HfO2 (Pca21), Ti on Hf's site, charge -2, spin 1, about C1 symmetry, nucleus: Hf with 7 O at 2.06 to 2.28 Å, 3.51 Å from the atom with the most spin
functional: r²SCAN on HSE06 geometries
remark: hardly checked against measurements for such a metal; the electron may be partly the host's own; the isotropic part lacks core polarization
Hf-177 isotropic HFCC: 2.54 MHz
¹⁷⁷Hf anisotropic hyperfine parameter b (A∥ = a + 2b): 0.13 MHz

HfSiO4 (I41/amd), La on Hf's site next to a vacancy of O, charge -2, spin 1/2, about Cs symmetry, nucleus: Hf with 7 O at 2.10 to 2.28 Å, with the most spin
functional: DD-PBE0 on HSE06 geometries
remark: hardly checked against measurements for such a metal; the orbital term is left out, and may be large; the isotropic part lacks core polarization
Hf-177 isotropic HFCC: 168 MHz
¹⁷⁷Hf anisotropic hyperfine parameter b (A∥ = a + 2b): 14.0 MHz

HfZrO4 (Pc), Sc on Hf's site, polar orthorhombic phase, Hf and Zr in alternate (001) planes, charge +1, spin 1, about C1 symmetry, nucleus: Hf with 7 O at 2.02 to 2.25 Å, 2.25 Å from the atom with the most spin
functional: r²SCAN on HSE06 geometries
remark: a lower, rearranged state exists; the isotropic part lacks core polarization
Hf-177 isotropic HFCC: -7.90 MHz
¹⁷⁷Hf anisotropic hyperfine parameter b (A∥ = a + 2b): 0.34 MHz

low quartz (silicon(IV) oxide), pair made of hafnium at the silicon position and fluorine at the oxygen position, charge 0, spin 1/2, about C1 symmetry, nucleus: Hf with 3 O at 1.91 to 1.92 Å and 1 F at 1.99 Å, part of the defect, 2.94 Å from the atom with the most spin
functional: PBEsol on HSE06 geometries
remark: this charge is never the stable one; the isotropic part lacks core polarization
Hf-177 isotropic HFCC: 166 MHz
¹⁷⁷Hf anisotropic hyperfine parameter b (A∥ = a + 2b): 16.6 MHz